- Ta-Al compound Ta<sub>11</sub>Al<sub>4</sub> (space group P2/m, No. 10): r2SCAN electrons per atom (filled shells, Ta 5d) 4.0, band centre from the Fermi level (filled shells, Ta 5d) -2.01 eV, electrons per atom (filled shells, Al 3p) 2.4, band centre from the Fermi level (filled shells, Al 3p) -3.21 eV
- Sc-Cu-Au compound Sc<sub>2</sub>CuAu<sub>3</sub> (space group P4mm, No. 99): r2SCAN electrons per atom (filled shells, Sc 3d) 2.0, band centre from the Fermi level (filled shells, Sc 3d) -2.55 eV, electrons per atom (filled shells, Cu 3d) 9.7, band centre from the Fermi level (filled shells, Cu 3d) -2.90 eV, electrons per atom (filled shells, Au 5d) 9.6, band centre from the Fermi level (filled shells, Au 5d) -5.05 eV
- Y6AsS5 (space group C2/m): r2SCAN electrons per atom (filled shells, Y 4d) 2.1, electrons per atom (filled shells, As 4s) 1.5, band centre from the Fermi level (filled shells, As 4s) -11.73 eV, electrons per atom (filled shells, As 4p) 3.9, band centre from the Fermi level (filled shells, As 4p) -3.49 eV, electrons per atom (filled shells, S 3p) 4.7
- barium rhodium oxide (Ba<sub>6</sub>Rh<sub>5</sub>O<sub>16</sub>) (space group Cmce, No. 64): r2SCAN electrons per atom (filled shells, Ba 5p) 5.9, band centre from the Fermi level (filled shells, Ba 5p) -11.79 eV, electrons per atom (filled shells, Rh 4d) 7.0, band centre from the Fermi level (filled shells, Rh 4d) -3.82 eV, electrons per atom (filled shells, O 2p) 5.0, band centre from the Fermi level (filled shells, O 2p) -3.37 eV
- Sn<sub>2</sub>GeS<sub>4</sub> (space group P2<sub>1</sub>/m, No. 11): r2SCAN+rVV10 electrons per atom (filled shells, S 3p) 4.6, band centre from the valence band top (filled shells, S 3p) -2.60 eV
- Ba-Pd-Al compound Ba<sub>2</sub>PdAl<sub>7</sub> (space group P-4m2, No. 115): r2SCAN electrons per atom (filled shells, Ba 5p) 5.9, band centre from the Fermi level (filled shells, Ba 5p) -13.33 eV, electrons per atom (filled shells, Pd 4d) 9.4, band centre from the Fermi level (filled shells, Pd 4d) -3.09 eV, electrons per atom (filled shells, Al 3p) 2.4, band centre from the Fermi level (filled shells, Al 3p) -2.69 eV
- barium iridium phosphide (BaIr<sub>2</sub>P<sub>2</sub>) (space group I4/mmm, No. 139): r2SCAN electrons per atom (filled shells, Ba 5p) 6.0, band centre from the Fermi level (filled shells, Ba 5p) -14.24 eV, electrons per atom (filled shells, Ir 5d) 7.8, band centre from the Fermi level (filled shells, Ir 5d) -4.16 eV, electrons per atom (filled shells, P 3p) 3.8, band centre from the Fermi level (filled shells, P 3p) -5.14 eV
- arsenopyrite-type RuSbTe: r2SCAN electrons per atom (filled shells, Ru 4d) 7.5, band centre from the valence band top (filled shells, Ru 4d) -2.19 eV, electrons per atom (filled shells, Sb 5s) 1.7, band centre from the valence band top (filled shells, Sb 5s) -9.15 eV, electrons per atom (filled shells, Sb 5p) 3.2, band centre from the valence band top (filled shells, Sb 5p) -2.98 eV
- yttrium manganese indium telluride (YMnInTe<sub>3</sub>) (space group Pnma, No. 62): r2SCAN+rVV10 electrons per atom (filled shells, Te 5s) 1.8, band centre from the valence band top (filled shells, Te 5s) -10.93 eV, electrons per atom (filled shells, Te 5p) 4.6, band centre from the valence band top (filled shells, Te 5p) -2.44 eV
- VPd5Al (space group P4/mmm): r2SCAN electrons per atom (filled shells, V 3d) 3.6, band centre from the Fermi level (filled shells, V 3d) -2.02 eV, electrons per atom (filled shells, Pd 4d) 9.3, band centre from the Fermi level (filled shells, Pd 4d) -3.14 eV, electrons per atom (filled shells, Al 3p) 2.1, band centre from the Fermi level (filled shells, Al 3p) -3.32 eV
- gold bismuth telluride (Au<sub>2</sub>BiTe) (space group R-3m, No. 166): r2SCAN+rVV10 electrons per atom (filled shells, Te 5s) 1.9, band centre from the Fermi level (filled shells, Te 5s) -11.68 eV, electrons per atom (filled shells, Te 5p) 4.4, band centre from the Fermi level (filled shells, Te 5p) -3.53 eV
- Rh<sub>5</sub>GeB<sub>2</sub> (space group Immm, No. 71): r2SCAN electrons per atom (filled shells, B 2p) 2.3, band centre from the Fermi level (filled shells, B 2p) -4.69 eV
- C17H17ClIN3O (space group Cc): r2SCAN+rVV10 electrons per atom (filled shells, N 2p) 2.5, band centre from the valence band top (filled shells, N 2p) -5.94 eV, electrons per atom (filled shells, I 5p) 5.8, band centre from the valence band top (filled shells, I 5p) -0.10 eV, electrons per atom (filled shells, Cl 3p) 5.1, band centre from the valence band top (filled shells, Cl 3p) -3.43 eV
- Ba<sub>7</sub>FeB<sub>6</sub>O<sub>18</sub> (space group R-3, No. 148): r2SCAN+U electrons per atom (filled shells, O 2p) 5.1, band centre from the Fermi level (filled shells, O 2p) -2.39 eV
- Y3Al3Si (space group Imm2): r2SCAN electrons per atom (filled shells, Y 4d) 2.1, band centre from the Fermi level (filled shells, Y 4d) -1.63 eV, electrons per atom (filled shells, Al 3p) 2.4, band centre from the Fermi level (filled shells, Al 3p) -2.30 eV, electrons per atom (filled shells, Si 3p) 3.1, band centre from the Fermi level (filled shells, Si 3p) -3.12 eV
- RuRhZnSi (space group F-43m): r2SCAN electrons per atom (filled shells, Ru 4d) 7.7, band centre from the Fermi level (filled shells, Ru 4d) -2.42 eV, electrons per atom (filled shells, Rh 4d) 8.5, band centre from the Fermi level (filled shells, Rh 4d) -3.01 eV, electrons per atom (filled shells, Zn 3d) 9.9, band centre from the Fermi level (filled shells, Zn 3d) -7.45 eV
- La<sub>4</sub>AsP<sub>2</sub>O (space group Cmcm, No. 63): r2SCAN+rVV10 electrons per atom (filled shells, La 5d) 1.8, band centre from the Fermi level (filled shells, La 5d) -3.06 eV, electrons per atom (filled shells, La 4f) 0.2, band centre from the Fermi level (filled shells, La 4f) -2.53 eV, electrons per atom (filled shells, As 4s) 1.6, band centre from the Fermi level (filled shells, As 4s) -10.27 eV
- C<sub>16</sub>H<sub>24</sub>Cl<sub>6</sub>N<sub>2</sub>Pt (space group P-1, No. 2): r2SCAN+rVV10 electrons per atom (filled shells, C 2p) 2.8, band centre from the valence band top (filled shells, C 2p) -4.43 eV, electrons per atom (filled shells, Cl 3p) 5.4, band centre from the valence band top (filled shells, Cl 3p) -1.49 eV
- La12Ga6C (space group R-3): r2SCAN electrons per atom (filled shells, La 5d) 2.1, band centre from the Fermi level (filled shells, La 5d) -1.44 eV, electrons per atom (filled shells, La 4f) 0.1, band centre from the Fermi level (filled shells, La 4f) -0.97 eV, electrons per atom (filled shells, Ga 4s) 1.2, band centre from the Fermi level (filled shells, Ga 4s) -5.68 eV
- YLa<sub>3</sub>Ge<sub>2</sub>C (space group Immm, No. 71): r2SCAN electrons per atom (filled shells, Ge 4p) 3.2, band centre from the Fermi level (filled shells, Ge 4p) -1.46 eV, electrons per atom (filled shells, C 2p) 3.2, band centre from the Fermi level (filled shells, C 2p) -2.00 eV
- MoBa<sub>2</sub>O<sub>3</sub>F<sub>4</sub> (space group Cc, No. 9): r2SCAN electrons per atom (filled shells, Ba 5p) 5.9, band centre from the valence band top (filled shells, Ba 5p) -8.98 eV, electrons per atom (filled shells, Mo 4d) 3.3, band centre from the valence band top (filled shells, Mo 4d) -3.61 eV, electrons per atom (filled shells, O 2p) 4.8, band centre from the valence band top (filled shells, O 2p) -1.76 eV
- Mg-Hf-Zn compound MgHf<sub>2</sub>Zn<sub>6</sub> (space group P6/mmm, No. 191): r2SCAN electrons per atom (filled shells, Hf 5d) 3.8, band centre from the Fermi level (filled shells, Hf 5d) -2.03 eV, electrons per atom (filled shells, Zn 3d) 9.9, band centre from the Fermi level (filled shells, Zn 3d) -7.49 eV
- C<sub>13</sub>H<sub>14</sub>N<sub>2</sub>O<sub>2</sub> (space group P-1, No. 2): r2SCAN+rVV10 electrons per atom (filled shells, C 2p) 2.7, band centre from the valence band top (filled shells, C 2p) -5.36 eV, electrons per atom (filled shells, H 1s) 0.7, band centre from the valence band top (filled shells, H 1s) -5.91 eV, electrons per atom (filled shells, O 2p) 4.6, band centre from the valence band top (filled shells, O 2p) -4.15 eV
- MgTiMo(PO4)3 (space group R3c): r2SCAN+U electrons per atom (filled shells, Ti 3d) 1.9, band centre from the valence band top (filled shells, Ti 3d) -5.74 eV, electrons per atom (filled shells, Mo 4d) 4.0, band centre from the valence band top (filled shells, Mo 4d) -2.97 eV, electrons per atom (filled shells, P 3p) 1.0, band centre from the valence band top (filled shells, P 3p) -7.12 eV
- La5Y2In (space group Fmm2): r2SCAN electrons per atom (filled shells, La 5d) 2.4, band centre from the Fermi level (filled shells, La 5d) -1.00 eV, electrons per atom (filled shells, La 4f) 0.1, band centre from the Fermi level (filled shells, La 4f) -0.60 eV, electrons per atom (filled shells, Y 4d) 1.8, band centre from the Fermi level (filled shells, Y 4d) -0.85 eV
- titanium vanadium telluride (TiV<sub>2</sub>Te<sub>6</sub>) (space group C2/m, No. 12): r2SCAN+rVV10 electrons per atom (filled shells, Ti 3d) 2.9, band centre from the Fermi level (filled shells, Ti 3d) -2.12 eV, electrons per atom (filled shells, V 3d) 3.9, band centre from the Fermi level (filled shells, V 3d) -1.57 eV, electrons per atom (filled shells, Te 5s) 1.8, band centre from the Fermi level (filled shells, Te 5s) -11.03 eV
- layered α-AlLiO<sub>2</sub>: r2SCAN electrons per atom (filled shells, Al 3p) 0.7, band centre from the valence band top (filled shells, Al 3p) -3.53 eV, electrons per atom (filled shells, O 2p) 5.2, band centre from the valence band top (filled shells, O 2p) -2.25 eV
- thallium neptunium oxide (TlNpO<sub>4</sub>) (space group C2/c, No. 15): r2SCAN electrons per atom (filled shells, Np 5f) 3.6, band centre from the valence band top (filled shells, Np 5f) -1.90 eV, electrons per atom (filled shells, O 2p) 4.4, band centre from the valence band top (filled shells, O 2p) -2.28 eV
- Mg5RhAg4 (space group P4/mmm): r2SCAN electrons per atom (filled shells, Rh 4d) 8.9, band centre from the Fermi level (filled shells, Rh 4d) -2.01 eV, electrons per atom (filled shells, Ag 4d) 9.9, band centre from the Fermi level (filled shells, Ag 4d) -5.38 eV
- Y6AgTe3Se2 (space group C2/m): r2SCAN+rVV10 electrons per atom (filled shells, Ag 4d) 9.6, band centre from the Fermi level (filled shells, Ag 4d) -5.58 eV, electrons per atom (filled shells, Y 4d) 2.2, band centre from the Fermi level (filled shells, Y 4d) -2.98 eV, electrons per atom (filled shells, Te 5s) 1.6, band centre from the Fermi level (filled shells, Te 5s) -12.68 eV
- lanthanum copper gold germanide (La<sub>2</sub>Cu<sub>3</sub>AuGe<sub>4</sub>) (space group P-4m2, No. 115): r2SCAN electrons per atom (filled shells, Au 5d) 9.5, band centre from the Fermi level (filled shells, Au 5d) -5.29 eV, electrons per atom (filled shells, Ge 4s) 1.5, band centre from the Fermi level (filled shells, Ge 4s) -8.67 eV, electrons per atom (filled shells, Ge 4p) 3.0, band centre from the Fermi level (filled shells, Ge 4p) -3.08 eV
- TbAg2O4 (space group C2/c): r2SCAN electrons per atom (filled shells, Ag 4d) 9.2, band centre from the valence band top (filled shells, Ag 4d) -4.50 eV, electrons per atom (filled shells, Tb 5d) 1.1, band centre from the valence band top (filled shells, Tb 5d) -3.74 eV, electrons per atom (filled shells, O 2p) 4.9, band centre from the valence band top (filled shells, O 2p) -3.22 eV